aqueous cleavage of the Ge-Si bond of Ge(OH)-Si at a corner of a ten-atom cage cut from silicon and capped with H, as on a (111) face, with Si elsewhere (a cluster model of SiGe) by HF, 3 further explicit waters, etchant at 1 mol/L, an alternative to the lowest path found, direct path with no adduct by LC-ωPBE-D3(BJ)/SMD//B3LYP-D4 (remark: this method missed its lab check; rough, as a constrained structure stands in for a saddle; ωB97M-V's barriers for Ge and SiGe are far above those from measured etch rates) → Gibbs energy barrier at 25 °C (largest rise from the reactants or any minimum reached first) 173.4 kJ/mol
SiF3–NHCH3 + H2O (aqueous Si–N cleavage assisted by H3PO4, SiCN cluster model), 3 further explicit waters, etchant at 1 mol/L, associative path by ωB97M-V/C-PCM//B3LYP-D4 (remark: this method missed its lab check; ωB97M-V's Si-N barriers are far below those from measured etch rates) → Gibbs energy barrier at 25 °C (largest rise from the reactants or any minimum reached first) 50.5 kJ/mol, log10 of the Eyring rate per bond in s⁻¹ (25 °C, 1 mol/L of etchant) 3.9
wet-chemical oxidation of the Ge-Ge bond in the germanium model cluster GeH(GeH3)2-GeH3 by aqueous H2O2 containing HCl, 3 further explicit waters, etchant at 1 mol/L, its parts already together, one-step oxidation by PBE0-D3(BJ)/SMD//B3LYP-D4 (remark: this method missed its lab check; ωB97M-V's barriers for Ge and SiGe are far above those from measured etch rates) → Gibbs energy barrier at 25 °C (largest rise from the reactants or any minimum reached first) 131.9 kJ/mol, log10 of the Eyring rate per bond in s⁻¹ (25 °C, 1 mol/L of preassociated etchant) -10.3
cleavage of the Si–Ge bond by aqueous F⁻ in the Si(OH)F2-GeH3 cluster model of SiGe, 3 further explicit waters, etchant at 1 mol/L, an alternative to the lowest path found, associative path by ωB97M-V/C-PCM//B3LYP-D4 (remark: this method missed its lab check; ωB97M-V's barriers for Ge and SiGe are far above those from measured etch rates) → Gibbs energy barrier at 25 °C (largest rise from the reactants or any minimum reached first) 48.4 kJ/mol
wet-etch step in which H3PO4 in water breaks the Sc-O bond of the Sc2O3 cluster model Sc(OH)2(H2O)-OSc(OH)2(H2O), 3 further explicit waters, etchant at 1 mol/L, a path on which the metal first binds the new group by r2SCAN-D4/SMD//B3LYP-D4 (remark: this method missed its lab check; the metal has fewer neighbors than in many solids, so may react far more easily than its film; the metal may hold too few waters; ωB97M-V's barriers on metals are below measured ones; forms with a further bridge, which can be much lower, were left out) → Gibbs energy barrier at 25 °C (largest rise from the reactants or any minimum reached first, even off the path) 43.0 kJ/mol, log10 of the Eyring rate per bond in s⁻¹ (25 °C, 1 mol/L of etchant) 5.3
reaction Ge(GeH3)(OH)2-GeH3 + H2O (Ge-Ge cleavage, aqueous, Ge cluster model), 2 further explicit waters, in pure water, direct path with no adduct by PBE0-D3(BJ)/SMD//B3LYP-D4 (remark: this method missed its lab check; ωB97M-V's barriers for Ge and SiGe are far above those from measured etch rates) → Gibbs energy barrier at 25 °C (largest rise from the reactants or any minimum reached first) 141.3 kJ/mol, log10 of the Eyring rate per bond in s⁻¹ (25 °C, in pure water) -12.0
the aqueous oxidation of the Ge-Si bond of Ge(SiH3)2(OH)-SiH3 (a cluster model of SiGe) by H2O2, 3 further explicit waters, etchant at 1 mol/L, an alternative to the lowest path found, multistep oxidation by r2SCAN-D4/SMD//B3LYP-D4 (remark: this method missed its lab check; rough, as a constrained structure stands in for a saddle; ωB97M-V's barriers for Ge and SiGe are far above those from measured etch rates) → Gibbs energy barrier at 25 °C (largest rise from the reactants or any minimum reached first) 66.9 kJ/mol
oxidative attack of H2SO5 on the Si–Si bond of SiHF2–SiH3 (a cluster representing silicon) in water, 3 further explicit waters, etchant at 1 mol/L, its parts already together, multistep oxidation by LC-ωPBE-D3(BJ)/SMD//B3LYP-D4 (remark: this method missed its lab check) → Gibbs energy barrier at 25 °C (largest rise from the reactants or any minimum reached first) 83.5 kJ/mol, log10 of the Eyring rate per bond in s⁻¹ (25 °C, 1 mol/L of preassociated etchant) -1.8
the aqueous cleavage of the B-O bond of BF2-OSi(OH)3 (a cluster model of borosilicate glass) by HF with HCl, 3 further explicit waters, etchant at 1 mol/L, its parts already together, associative path by LC-ωPBE-D3(BJ)/SMD//B3LYP-D4 (remark: this method missed its lab check; rough, as its top isn't a saddle) → Gibbs energy barrier at 25 °C (largest rise from the reactants or any minimum reached first) 71.7 kJ/mol, log10 of the Eyring rate per bond in s⁻¹ (25 °C, 1 mol/L of preassociated etchant) 0.2
the aqueous cleavage of the Si-N bond of Si(NH2)F2-NHSiH3 (a cluster model of silicon nitride) by HF with HCl, 3 further explicit waters, etchant at 1 mol/L, its parts already together, associative path by ωB97M-V/SMD//B3LYP-D4 (remark: this method missed its lab check; probably overstates the barrier, as another protonated group would leave first; ωB97M-V's Si-N barriers are far below those from measured etch rates) → Gibbs energy barrier at 25 °C (largest rise from the reactants or any minimum reached first) 61.1 kJ/mol, log10 of the Eyring rate per bond in s⁻¹ (25 °C, 1 mol/L of preassociated etchant) 2.1
aqueous Si–N cleavage in a silicon nitride cluster model (ring Si(NH2)2NH(SiH2NH)3, site Si(NH2)2-NH, etching species HF2⁻), 3 further explicit waters, etchant at 1 mol/L, an alternative to the lowest path found, associative path by LC-ωPBE-D3(BJ)/SMD//B3LYP-D4 (remark: this method missed its lab check; ωB97M-V's Si-N barriers are far below those from measured etch rates) → Gibbs energy barrier at 25 °C (largest rise from the reactants or any minimum reached first) 60.1 kJ/mol
cleavage of the Si–O bond by aqueous F⁻ in the Si(OH)2F-OSiH3 cluster model of SiO2, 6 further explicit waters, etchant at 1 mol/L, associative path by ωB97M-V/SMD//B3LYP-D4 (remark: this method missed its lab check) → Gibbs energy barrier at 25 °C (largest rise from the reactants or any minimum reached first) 62.8 kJ/mol, log10 of the Eyring rate per bond in s⁻¹ (25 °C, 1 mol/L of etchant) 1.8, log10 of the second-order Eyring rate constant per bond in L mol⁻¹ s⁻¹ (25 °C, dilute limit) 2.9
the aqueous cleavage of the Ge-Ge bond of GeH3-GeH3 (a cluster model of germanium) by HF2⁻ with NH4⁺, 3 further explicit waters, etchant at 1 mol/L, its parts already together, direct path with no adduct by PBE0-D3(BJ)/SMD//B3LYP-D4 (remark: this method missed its lab check; ωB97M-V's barriers for Ge and SiGe are far above those from measured etch rates) → Gibbs energy barrier at 25 °C (largest rise from the reactants or any minimum reached first) 152.9 kJ/mol, log10 of the Eyring rate per bond in s⁻¹ (25 °C, 1 mol/L of preassociated etchant) -14.0
the aqueous cleavage of the In-P bond of In(OH)2(H2O)-PH2 (a cluster model of InP) by HF, 1 further explicit water, etchant at 1 mol/L, an alternative to the lowest path found, a path on which the metal first binds the new group by ωB97M-V/SMD//B3LYP-D4 (remark: this method missed its lab check; the metal has fewer neighbors than in many solids, so may react far more easily than its film; the metal may hold too few waters; ωB97M-V's barriers on metals are below measured ones) → Gibbs energy barrier at 25 °C (largest rise from the reactants or any minimum reached first) 96.9 kJ/mol
the aqueous cleavage of the Zr-N bond of ZrF3-NH2 (a cluster model of the oxidised surface of a nitride of Zr) by F⁻, 3 further explicit waters, etchant at 1 mol/L, a path on which the metal first binds the new group by r2SCAN-D4/SMD//B3LYP-D4 (remark: this method missed its lab check; the metal has fewer neighbors than in many solids, so may react far more easily than its film; the metal may hold too few waters; ωB97M-V's barriers on metals are below measured ones) → Gibbs energy barrier at 25 °C (largest rise from the reactants or any minimum reached first) 44.3 kJ/mol, log10 of the Eyring rate per bond in s⁻¹ (25 °C, 1 mol/L of etchant) 5.0
breaking of the silicon-silicon bond in Si(SiH3)F2-SiH3 (a molecular model of silicon) by the OH⁻ ion in water, 4 further explicit waters, etchant at 1 mol/L, associative path by ωB97M-V/SMD//B3LYP-D4 (remark: this method missed its lab check) → Gibbs energy barrier at 25 °C (largest rise from the reactants or any minimum reached first) 42.3 kJ/mol, log10 of the Eyring rate per bond in s⁻¹ (25 °C, 1 mol/L of etchant) 5.4
breaking of the silicon-silicon bond in SiH2(SiH3)-SiH3 (a molecular model of silicon) by the HF2⁻ ion in water, 6 further explicit waters, etchant at 1 mol/L, associative path by r2SCAN-D4/SMD//B3LYP-D4 (remark: this method missed its lab check; rough, as its top isn't a saddle) → Gibbs energy barrier at 25 °C (largest rise from the reactants or any minimum reached first) 119.6 kJ/mol, log10 of the Eyring rate per bond in s⁻¹ (25 °C, 1 mol/L of etchant) -8.2
breaking of the silicon-oxygen (Si-O) bond of Si(CH2OH)(OH)2-OSiH3, a cluster model of a low-k film or a silane monolayer, by the F⁻ anion in water, 3 further explicit waters, etchant at 1 mol/L, associative path by LC-ωPBE-D3(BJ)/SMD//B3LYP-D4 (remark: this method missed its lab check) → Gibbs energy barrier at 25 °C (largest rise from the reactants or any minimum reached first) 65.1 kJ/mol, log10 of the Eyring rate per bond in s⁻¹ (25 °C, 1 mol/L of etchant) 1.4
the aqueous oxidation of the Si-Si bond of SiH3-SiH3 (a cluster model of silicon) by HO2⁻, 1 further explicit water, etchant at 1 mol/L, multistep oxidation by ωB97M-V/SMD//B3LYP-D4 (remark: this method missed its lab check; with so few waters the barrier may be far off) → Gibbs energy barrier at 25 °C (largest rise from the reactants or any minimum reached first) 37.7 kJ/mol, log10 of the Eyring rate per bond in s⁻¹ (25 °C, 1 mol/L of etchant) 6.2, log10 of the second-order Eyring rate constant per bond in L mol⁻¹ s⁻¹ (25 °C, dilute limit) 6.2
wet-etch step in which HF in water breaks the Sc-N bond of the ScN cluster model Sc(OH)F(H2O)-NHSc(OH)2(H2O), 3 further explicit waters, etchant at 1 mol/L, a path on which the metal first binds the new group by LC-ωPBE-D3(BJ)/SMD//B3LYP-D4 (remark: this method missed its lab check; the metal has fewer neighbors than in many solids, so may react far more easily than its film; the metal may hold too few waters; ωB97M-V's barriers on metals are below measured ones; forms with a further bridge, which can be much lower, were left out) → Gibbs energy barrier at 25 °C (largest rise from the reactants or any minimum reached first) 42.7 kJ/mol, log10 of the Eyring rate per bond in s⁻¹ (25 °C, 1 mol/L of etchant) 5.3
wet-etch step in which HF in water breaks the Sn-O bond of the SnO2 cluster model Sn(OH)2F-OSn(OH)3, 3 further explicit waters, etchant at 1 mol/L, an alternative to the lowest path found, a path on which the metal first binds the new group by LC-ωPBE-D3(BJ)/SMD//B3LYP-D4 (remark: this method missed its lab check; the metal has fewer neighbors than in many solids, so may react far more easily than its film; the metal may hold too few waters; ωB97M-V's barriers on metals are below measured ones; forms with a further bridge, which can be much lower, were left out) → Gibbs energy barrier at 25 °C (largest rise from the reactants or any minimum reached first) 67.2 kJ/mol
aqueous reaction Si(CH3)2(OH)-OH + H2O (Si–O cleavage, low-k organosilicate cluster model), 3 further explicit waters, in pure water, associative path by DLPNO-CCSD(T)/CBS//B3LYP-D4 plus ωB97M-V/SMD solvation (remark: this method missed its lab check) → Gibbs energy barrier at 25 °C (largest rise from the reactants or any minimum reached first) 146.9 kJ/mol, log10 of the Eyring rate per bond in s⁻¹ (25 °C, in pure water) -12.9
aqueous etching reaction in which HF acts with H3PO4 to split the Si–N bond of Si(NH2)(OH)2-NHSiH3 (a model cluster for Si3N4), 3 further explicit waters, etchant at 1 mol/L, its parts already together, an alternative to the lowest path found, associative path by PBE0-D3(BJ)/SMD//B3LYP-D4 (remark: this method missed its lab check; rough, as a constrained structure stands in for a saddle; ωB97M-V's Si-N barriers are far below those from measured etch rates) → Gibbs energy barrier at 25 °C (largest rise from the reactants or any minimum reached first) 34.4 kJ/mol
aqueous H3PO4/H3O⁺ scission of the Si-O bond of Si(OH)2-O within the cyclic cluster Si(OH)2O(SiH2O)3, a SiO2 model, 3 further explicit waters, etchant at 1 mol/L, its parts already together, an alternative to the lowest path found, associative path by LC-ωPBE-D3(BJ)/SMD//B3LYP-D4 (remark: this method missed its lab check) → Gibbs energy barrier at 25 °C (largest rise from the reactants or any minimum reached first) 68.7 kJ/mol
aqueous cleavage of the Si-O bond of Si(CH2CH2CF3)(OH)2-OSiH3 (a cluster model of a low-k film or a silane's monolayer) by HF with H3O⁺, 3 further explicit waters, etchant at 1 mol/L, its parts already together, an alternative to the lowest path found, associative path by ωB97M-V/SMD//B3LYP-D4 (remark: this method missed its lab check) → Gibbs energy barrier at 25 °C (largest rise from the reactants or any minimum reached first) 71.3 kJ/mol
H3O⁺ acid hydrolysis of the Si-H bond in SiH2(SiH3)-H in aqueous solution (Si cluster model), 3 further explicit waters, etchant at 1 mol/L, direct path with no adduct by ωB97M-V/C-PCM//B3LYP-D4 (remark: this method missed its lab check; probably too high, as the hydronium must stay beside the bond) → Gibbs energy barrier at 25 °C (largest rise from the reactants or any minimum reached first) 132.8 kJ/mol, log10 of the Eyring rate per bond in s⁻¹ (25 °C, 1 mol/L of etchant) -10.5
aqueous-phase hydrolysis of the Si-O linkage by water in the Si(OH)2F-OSiH3 cluster representing SiO2, 4 further explicit waters, in pure water, an alternative to the lowest path found, associative path by r2SCAN-D4/SMD//B3LYP-D4 (remark: this method missed its lab check) → Gibbs energy barrier at 25 °C (largest rise from the reactants or any minimum reached first) 54.1 kJ/mol
oxidative reaction of the ClO⁻ ion with the Ge–Ge linkage of GeH(OH)2–GeH3 (a molecular model of germanium) in aqueous medium, 3 further explicit waters, etchant at 1 mol/L, multistep oxidation by ωB97M-V/SMD//B3LYP-D4 (remark: this method missed its lab check; only the oxidant's O transfer was searched, and its Cl transfer may be much faster; ωB97M-V's barriers for Ge and SiGe are far above those from measured etch rates) → Gibbs energy barrier at 25 °C (largest rise from the reactants or any minimum reached first) 87.5 kJ/mol, log10 of the Eyring rate per bond in s⁻¹ (25 °C, 1 mol/L of etchant) -2.5, log10 of the second-order Eyring rate constant per bond in L mol⁻¹ s⁻¹ (25 °C, dilute limit) -2.5
the aqueous cleavage of the Zr-N bond of ZrF3-NHZr(OH)3 (a cluster model of the oxidised surface of a nitride of Zr) by HF with H3O⁺, 3 further explicit waters, etchant at 1 mol/L, its parts already together, a path on which the metal first binds the new group by ωB97M-V/C-PCM//B3LYP-D4 (remark: this method missed its lab check; the metal has fewer neighbors than in many solids, so may react far more easily than its film; the metal may hold too few waters; ωB97M-V's barriers on metals are below measured ones; forms with a further bridge, which can be much lower, were left out) → Gibbs energy barrier at 25 °C (largest rise from the reactants or any minimum reached first) 38.2 kJ/mol, log10 of the Eyring rate per bond in s⁻¹ (25 °C, 1 mol/L of preassociated etchant) 6.1
the aqueous cleavage of the Si-Ge bond of Si(GeH3)3-GeH3 (a cluster model of SiGe) by acid hydrolysis with H3O⁺, 3 further explicit waters, etchant at 1 mol/L, direct path with no adduct by LC-ωPBE-D3(BJ)/SMD//B3LYP-D4 (remark: this method missed its lab check; probably too high, as the hydronium must stay beside the bond; ωB97M-V's barriers for Ge and SiGe are far above those from measured etch rates) → Gibbs energy barrier at 25 °C (largest rise from the reactants or any minimum reached first) 204.3 kJ/mol, log10 of the Eyring rate per bond in s⁻¹ (25 °C, 1 mol/L of etchant) -23.0
wet-chemical oxidation by H2O2 with added F⁻ of the Si-C bond of Si(OH)F2-CH2SiH3, a molecular cluster representing SiC or SiCO, in water, 3 further explicit waters, etchant at 1 mol/L, its parts already together, multistep oxidation by ωB97M-V/SMD//B3LYP-D4 (remark: this method missed its lab check; probably too high, as this functional overestimates saddles with a long O-O bond) → Gibbs energy barrier at 25 °C (largest rise from the reactants or any minimum reached first) 124.9 kJ/mol, log10 of the Eyring rate per bond in s⁻¹ (25 °C, 1 mol/L of preassociated etchant) -9.1
tin silicate model compound SiF3-OSn(OH)3 undergoing Si–O cleavage by H3PO4 in aqueous medium, 3 further explicit waters, etchant at 1 mol/L, associative path by LC-ωPBE-D3(BJ)/SMD//B3LYP-D4 (remark: this method missed its lab check; the metal has fewer neighbors than in many solids, so may react far more easily than its film; the metal may hold too few waters; forms with a further bridge, which can be much lower, were left out) → Gibbs energy barrier at 25 °C (largest rise from the reactants or any minimum reached first) 35.7 kJ/mol, log10 of the Eyring rate per bond in s⁻¹ (25 °C, 1 mol/L of etchant) 6.5